DFT results

Within r²SCAN, Y4BiN3 (P63/mmc) is found to have an electrons per atom (filled shells, Y 4d) of 1.7, a band centre from the Fermi level (filled shells, Y 4d) of -3.40 eV, an electrons per atom (filled shells, Bi 6s) of 1.7, a band centre from the Fermi level (filled shells, Bi 6s) of -11.64 eV, an electrons per atom (filled shells, Bi 6p) of 3.5 and a band centre from the Fermi level (filled shells, Bi 6p) of -3.27 eV.

Within r²SCAN, LaNi2Al (Pmma, no. 51) is found to have an electrons per atom (filled shells, La 5d) of 2.4, a band centre from the Fermi level (filled shells, La 5d) of -2.50 eV, an electrons per atom (filled shells, La 4f) of 0.2, a band centre from the Fermi level (filled shells, La 4f) of -1.67 eV, an electrons per atom (filled shells, Ni 3d) of 8.9 and a band centre from the Fermi level (filled shells, Ni 3d) of -1.93 eV.

Within r2SCAN+rVV10, C4H12Cl2PdS2 (P21/c, no. 14) is found to have an electrons per atom (filled shells, Cl 3p) of 5.5 and a band centre from the valence band top (filled shells, Cl 3p) of -1.70 eV.

BiAm3Ru4O14 (R-3m) was studied in r²SCAN, where its electrons per atom (filled shells, Bi 6s) equals 1.8, its band centre from the Fermi level (filled shells, Bi 6s) equals -9.40 eV, its electrons per atom (filled shells, Bi 6p) equals 1.3, its band centre from the Fermi level (filled shells, Bi 6p) equals -5.38 eV, its electrons per atom (filled shells, Am 6d) equals 1.1 and its band centre from the Fermi level (filled shells, Am 6d) equals -5.39 eV.

Y3Mg3Ir2Pt (P-62m, no. 189) was studied in r²SCAN, where its electrons per atom (filled shells, Y 4d) equals 2.2, its band centre from the Fermi level (filled shells, Y 4d) equals -2.57 eV, its electrons per atom (filled shells, Ir 5d) equals 8.4, its band centre from the Fermi level (filled shells, Ir 5d) equals -2.43 eV, its electrons per atom (filled shells, Pt 5d) equals 9.3 and its band centre from the Fermi level (filled shells, Pt 5d) equals -3.65 eV.

Within r2SCAN+rVV10, Ca3BiP (R-3c, no. 167) is found to have an electrons per atom (filled shells, Bi 6s) of 1.8, a band centre from the valence band top (filled shells, Bi 6s) of -9.92 eV, an electrons per atom (filled shells, Bi 6p) of 4.9, a band centre from the valence band top (filled shells, Bi 6p) of -1.30 eV, an electrons per atom (filled shells, P 3p) of 5.0 and a band centre from the valence band top (filled shells, P 3p) of -1.98 eV.

Y5AgTe4 (I4/m, no. 87) was studied in r2SCAN+rVV10, where its electrons per atom (filled shells, Ag 4d) equals 9.7, its band centre from the Fermi level (filled shells, Ag 4d) equals -5.27 eV, its electrons per atom (filled shells, Y 4d) equals 2.2, its band centre from the Fermi level (filled shells, Y 4d) equals -2.68 eV, its electrons per atom (filled shells, Te 5s) equals 1.6 and its band centre from the Fermi level (filled shells, Te 5s) equals -12.60 eV.

V4Si2C (Pbam, no. 55) was studied in r²SCAN, where its electrons per atom (filled shells, V 3d) equals 4.0, its band centre from the Fermi level (filled shells, V 3d) equals -2.13 eV, its electrons per atom (filled shells, Si 3p) equals 2.9, its band centre from the Fermi level (filled shells, Si 3p) equals -3.65 eV, its electrons per atom (filled shells, C 2p) equals 3.3 and its band centre from the Fermi level (filled shells, C 2p) equals -4.40 eV.

Ta4W3Mn (P4/mmm) was studied in r²SCAN, where its electrons per atom (filled shells, Ta 5d) equals 4.0, its band centre from the Fermi level (filled shells, Ta 5d) equals -2.28 eV, its electrons per atom (filled shells, W 5d) equals 5.0, its band centre from the Fermi level (filled shells, W 5d) equals -2.13 eV, its electrons per atom (filled shells, Mn 3d) equals 5.9 and its band centre from the Fermi level (filled shells, Mn 3d) equals -1.59 eV.

Th2Au3Zn (Imm2, no. 44) was studied in r²SCAN, where its electrons per atom (filled shells, Th 6d) equals 3.1, its band centre from the Fermi level (filled shells, Th 6d) equals -2.74 eV, its electrons per atom (filled shells, Th 5f) equals 0.6, its band centre from the Fermi level (filled shells, Th 5f) equals -2.10 eV, its electrons per atom (filled shells, Au 5d) equals 9.5 and its band centre from the Fermi level (filled shells, Au 5d) equals -5.16 eV.

Within r²SCAN, Ca2BiIrO8 (Cmmm, no. 65) is found to have an electrons per atom (filled shells, Bi 6s) of 1.2, a band centre from the valence band top (filled shells, Bi 6s) of -8.73 eV, an electrons per atom (filled shells, Bi 6p) of 1.1, a band centre from the valence band top (filled shells, Bi 6p) of -3.65 eV, an electrons per atom (filled shells, Ir 5d) of 5.8 and a band centre from the valence band top (filled shells, Ir 5d) of -5.57 eV.

Mg4Rh5Sn (P4/mmm, no. 123) was studied in r²SCAN, where its electrons per atom (filled shells, Rh 4d) equals 8.8, its band centre from the Fermi level (filled shells, Rh 4d) equals -2.06 eV, its electrons per atom (filled shells, Sn 5s) equals 1.2, its band centre from the Fermi level (filled shells, Sn 5s) equals -8.92 eV, its electrons per atom (filled shells, Sn 5p) equals 2.6 and its band centre from the Fermi level (filled shells, Sn 5p) equals -4.56 eV.